DFT results

When a surface Ir atom (bonded to 9 Ir, and to N of the adsorbate; 1.0 Å below the adsorbate-free surface's top heavy atom; one of 2 alike) beside intact adsorbed Zr(NMe2)4 on Ir(111) surface with a 1/4 ML (2×2) oxygen overlayer in fcc hollow sites (adsorption density 0.98 nm⁻²) is calculated with PBEsol ΔSCF on r²SCAN+rVV10 geometries (remark: its lab check passed, but had no case like this), the Ir 4f7/2 binding energy (referenced to the Fermi level, calibrated to one measured line) is 60.47 eV and the Ir 4f7/2 relative binding energy (substrate line set to zero) is -0.33 eV.